Simulation summary

When an O vacancy holding one H (charge 0; with one electron trapped on metals) in low-density non-crystalline InGaZnO₄ (mass density 5.53 g/cm³) is calculated with HSE06 on r²SCAN geometries (remark: not checked against measurements; a learned potential made the glass; such forms are almost never the stable ones; some sites may ionize in a larger cell), the average overall EPR linewidth (standard deviation) from In, Ga and H hyperfine interactions for 16 sites is 479.8 mT, the minimum standard deviation of the full EPR spectrum due to In, Ga and H hyperfine coupling among 16 sites is 58.0 mT, the maximum standard deviation of the full EPR spectrum due to In, Ga and H hyperfine coupling among 16 sites is 916.3 mT and the SD (1σ) of the rms width of the whole EPR hyperfine pattern (In, Ga and H nuclei, 16 sites) is 194.7 mT.